Calculated properties

With PBE0-D3(BJ)//ωB97X-D3(BJ), we obtain for the gas-phase dissociation n-C3F7OCF=CF2 → CF2CFOCF2CF2 + CF3 (parent molecule: perfluoro(propyl vinyl ether)) (remark: not checked against measurements) a bond dissociation energy at 0 K of 3.66 eV. With ωB97X-D3(BJ), we obtain for an intermediate of the gas-phase ligand exchange SiF4 + Al(CH3)2Cl → SiClF3 + Al(CH3)2F (singlet, with both the old and the new bonds) a Si-F distance (bond that the reaction breaks) of 1.90 Å, a Si-F Mayer bond order (bond that the reaction breaks) of 0.55, a Al-Cl distance (bond that the reaction breaks) of 2.38 Å, a Al-Cl Mayer bond order (bond that the reaction breaks) of 0.49, a Si-Cl distance (bond that the reaction forms) of 2.16 Å and a Si-Cl Mayer bond order (bond that the reaction forms) of 0.87. With DD-r2SCAN, we obtain for N substituting for O in monoclinic hafnium dioxide in No. 14 (on O bonded to 3 Hf at 2.08 Å on average, magnetization 0 μB per cell at charge +1 and 1 μB per cell at charge 0) (remark: one charge is never the lowest (negative U)) a mass-weighted displacement ΔQ between the charge states (+1/0) of 6.08 amu^½ Å and a largest displacement of an atom between the charge states (+1/0) of 0.84 Å. With CCSD(T)//ωB97X-D3(BJ), we obtain for the gas-phase dissociative electron attachment e⁻ + Ge(OMe)2 → Ge(OMe)⁻ + OCH3 (remark: not checked against measurements) a thermochemical threshold energy at 0 K of 3.35 eV. Calculations on the gas-phase dissociative ionization e⁻ + Et2S → CH3CHSCH2CH3⁺ + H + 2 e⁻ (parent molecule: diethyl sulfide) with ωB97M-V//ωB97X-D3(BJ) (remark: not checked against measurements) yield a thermochemical threshold energy at 0 K of 10.18 eV. Calculations on the nearest metal to an H on metal at an O vacancy holding one H (charge +1) in amorphous InGaZnO_x (In/Ga/Zn molar ratio 3/2/1) with r2SCAN ΔSCF (remark: not checked against measurements; a learned potential made the glass; without the cell's charged background, about 0.2 eV higher per unit of positive charge; some sites include a lasting rearrangement of the glass) yield a core-level In 3d binding-energy shift (relative to its element's mean in the defect-free film, mean over 5 sites where that is In) of 0.19 eV, a core-level In 3d binding-energy shift (relative to its element's mean in the defect-free film, lowest of 5 sites where that is In) of -0.02 eV and a core-level In 3d binding-energy shift (relative to its element's mean in the defect-free film, highest of 5 sites where that is In) of 0.81 eV. Calculations on the gas-phase dissociative ionization e⁻ + SnCl2(OEt) → SnCl2⁺ + OEt + 2 e⁻ with B2GP-PLYP-D3(BJ)//ωB97X-D3(BJ) (remark: not checked against measurements; a structure keeps a stray imaginary mode) yield a thermochemical threshold energy at 0 K of 11.28 eV. Calculations on the reaction [C4H9S]* + HfI4 → I* + [C4H9S]HfI3 at a full inhibitor layer of butanethiol (bound by BuSH → C4H9S* + ½ H2; 5.7 per nm²) on bare Ru(0001) surface (lateral cell area 1.57 nm², under 10 Pa of gas) with transition-state theory on r2SCAN+rVV10 (remark: not checked against measurements; a higher saddle may lie on the way; an inhibitor lifts off the surface, over an unknown barrier; from a constrained structure, not a true saddle; includes a rearrangement of the surface; the top may be a constrained point on the way into the layer; with estimated vibrations) yield a Arrhenius activation energy of the reaction from the adsorbed state (250 °C) of 2.39 eV, a log10 of the prefactor of the reaction from the adsorbed state in s⁻¹ (250 °C) of 12.4, a log10 of the rate constant of the reaction from the adsorbed state in s⁻¹ (250 °C) of -10.7, a log10 of the reverse rate constant in s⁻¹ (250 °C) of -10.7 and a log10 of the reaction probability per collision (250 °C) of -25.1. Calculations on the gas-phase dissociative ionization e⁻ + AlBr3(CO) → AlBr2(CO) + Br⁺ + 2 e⁻ with CCSD(T)//ωB97X-D3(BJ) (remark: not checked against measurements) yield a thermochemical threshold energy at 0 K of 16.06 eV. Calculations on the gas-phase reaction SiH3(CH2SiMe3) → SiH3 + CH2SiMe3 with PBE0-D3(BJ) yield a Si-C distance to the leaving ligand in the reactant of 1.866 Å, a total Wiberg-Mayer bond order to the leaving ligand of 0.94, a relaxed force constant of the bond that breaks of 284 N/m, a Bader charge on the leaving ligand in the reactant of -0.68 e and an electronic dissociation energy to unrelaxed fragments of 415 kJ/mol. Calculations on the elementary step CCHCHCO* + * → CCCHCO* + H* on W(110) with r2SCAN+rVV10//rev-vdW-DF2 (remark: the same calculation in rev-vdW-DF2 missed its lab check) yield an activation barrier from the adsorbed reactant of 1.24 eV. With rev-vdW-DF2, we obtain for the reaction Co(iPr-amd)* → Co* + iPr-amd* on Co(0001) (iPr-amd: N,N'-diisopropylacetamidinate) a Co-N distance in the transition state (breaking bond) of 2.61 Å, a magnitude of the transition state's imaginary frequency (rigid slab) of 32 cm-1, a net Bader charge on the adsorbate in the transition state of -0.37 e and a zero-point correction to the forward barrier of -0.03 eV. With LAK on r2SCAN geometries, we obtain for an O atom (bonded to 2 In, 1 Ga and 1 Zn; 2.84 Å from the defect) at an O vacancy (charge 0; the missing O was bonded to 2 In, 1 Ga and 1 Zn; nearest metals Ga at 1.7 Å, In at 2.0 Å, In at 2.2 Å, Zn at 2.2 Å and Zn at 3.1 Å) in amorphous InGaZnO_x (In/Ga/Zn molar ratio 2/1/1) (remark: such values missed their lab check; a learned potential made the glass; it may ionize in a larger cell) a quadrupole coupling C_Q of ¹⁷O of -2.72 MHz. Calculations on Gd substituting for Hf at the 180° domain wall on (010) in ferroelectric orthorhombic (Pca2_1) Hf0.5Zr0.5O2 (X_2^- mode changes sign across the DW, polar layers unshifted (locally Pbca), [001] layered cation ordering, q = -1, site (0, 0, 0) in the nonpolar reference cell, 1 defect/53 Å² of DW) with PBEsol on r2SCAN+rVV10 geometries (remark: not checked against measurements; uncorrected for its images' field, which can attract the wall) yield a binding energy to the wall (positive if they attract) of 0.048 eV and a size of its energy difference between the two domains of 0.000 eV. With ωB97X-D3(BJ), we obtain for gaseous Ru(Me-amd)2⁺ (doublet, cation of: bis(N,N'-dimethylacetamidinato)ruthenium) (remark: a ground state's spin is unsure) a shortest Ru-N distance (center to ligand) of 1.892 Å, a longest Ru-N distance (center to ligand) of 2.094 Å, a smallest N-Ru-N angle of 65 degrees and a largest N-Ru-N angle of 170 degrees. Calculations on rock-salt HfN in Fm-3m with rev-vdW-DF2 (remark: not checked against measurements) yield a formation energy of -1.8 eV per atom. Measurements on it find a formation enthalpy of -369.3 kJ/mol (298 K). With r2SCAN + defect scattering theory, we obtain for a Si self-interstitial in hafnium monosilicide in No. 62 (remark: not checked against measurements; only the initial slope, as a whole at.% may add far less; spin-orbit coupling would change it) a residual resistivity in the dilute limit (averaged over directions) of 90.5 μΩ cm per at.%, a residual resistivity in the dilute limit (along a) of 94.0 μΩ cm per at.%, a residual resistivity in the dilute limit (along b) of 91.9 μΩ cm per at.% and a residual resistivity in the dilute limit (along c) of 85.5 μΩ cm per at.%. With LDA on r2SCAN geometries, we obtain for 1/2[1-10](111) slip in gallium(III) antimonide in No. 216 (shuffle set, p = 2×10²⁰ cm⁻³) (remark: not checked against measurements) a unstable stacking fault energy (also relaxed sideways) of 836 mJ/m². Calculations on wurtzite GaN containing 50 at.% scandium relative to total cations ((0001) film, +1% biaxial strain, one Ga24Sc24N48 SQS) with GGA-PBEsol (remark: not checked against measurements) yield an electromechanical coupling kt² of 35.7 %. With LC-ωPBE-D3(BJ)/SMD//B3LYP-D4 with no outer waters, we obtain for the aqueous conversion of [Ba(HPO4)(H2O)8] (capped square antiprismatic, singlet, ligand bound by 1 phosphoryl O, protonated at phosphoryl O) to [Ba(HPO4)(H2O)7] (dodecahedral, singlet, ligand bound by 1 phosphoryl O, protonated at phosphoryl O) (balanced by liquid water; ligand, in any protonation state: phosphate) (remark: not checked against measurements) a standard Gibbs energy change at 25 °C of -11.6 kJ/mol. With rev-vdW-DF2 on r2SCAN+rVV10 geometries, we obtain for single Cd atom on freestanding pristine monolayer HfSe2 in the 1T phase (remark: not checked against measurements; may not be converged) a barrier to pass through the sheet from where it lands of 3.58 eV. Calculations on a Ga atom (bonded to 4 O; 3.90 Å from the defect) at interstitial H (charge +1; as a hydroxyl; nearest metals Ga at 2.4 Å, Zn at 2.6 Å, Zn at 2.7 Å, Zn at 2.8 Å and Ga at 3.2 Å) in amorphous In-Ga-Zn oxide (In:Ga:Zn = 1:3:6) with r²SCAN (remark: such values missed their lab check; a learned potential made the glass; the sign means little, as η is near 1) yield a quadrupole coupling C_Q of ⁷¹Ga of 9.1 MHz and a field-gradient asymmetry η of 0.91. Calculations on an O atom (bonded to 1 In, 1 Ga and 2 Zn; 3.91 Å from the defect) at an O vacancy holding two H (charge +2; as one H on metal and a hydroxyl; the missing O was bonded to 1 In and 3 Zn; nearest metals Zn at 2.0 Å, Zn at 2.0 Å, In at 2.1 Å, Zn at 2.4 Å and Zn at 3.6 Å) in amorphous InGaZnO_x (In/Ga/Zn molar ratio 1/1/2) with LAK on r2SCAN geometries (remark: such values missed their lab check; a learned potential made the glass) yield a quadrupole coupling C_Q of ¹⁷O of 3.95 MHz. With PBEsol ΔSCF on HSE06 geometries, we obtain for the mean line of the regular Si atoms inside the Si in a stack of Si4O5N2-on-silicon system with (001) substrate orientation (remark: one small model of the interface) a core-level Si 2p binding energy (from the valence band maximum of Si, calibrated to one measured line) of 99.62 eV.